With DFT-PBE, we obtain for Al3GaInAs5 in R3m (+1.5% biaxial strain in the (0001) plane, other dimensions held) a calculated smallest direct gap of 0.220 eV.

With DFT (r2SCAN), we obtain for InCl2 in Pnna a calculated smallest direct gap of 3.063 eV.

With DFT-PBEsol, we obtain for Pd3Cu3Sn2 in R3m (on the lattice of Co3Cu3Sn2) a mean distance to the nearest neighbour of 2.511 Å and a mean distance from the Pd site to its 14 nearest neighbours of 2.747 Å.

Calculations on ZnRuPBi in R3m (on the lattice of CdRuPBi) with DFT-PBE yield a mean distance to the nearest neighbour of 2.582 Å and a mean distance from the Zn site to its 13 nearest neighbours of 3.219 Å.

Calculations on wurtzite SiGe in P6_3mc with PET-OMAD-S (machine-learned potential) yield a bulk modulus of 77 GPa.

With MEAM (force field), we obtain for Ni2CoMn in Pmmm a shear modulus (Hill average) of 72.25 GPa, a Young's modulus (Hill average) of 191.4 GPa and a highest zone-centre vibration of the computed cell of 291.6 cm⁻¹.

Calculations on ScInNP in P3m1 with DFT-PBE (remark: doubtful) yield a static dielectric constant of 15.6.

With DFT-PBE, we obtain for ZrAg2CaTe4 in Cmm2 a volume of 29.0 Å³/atom.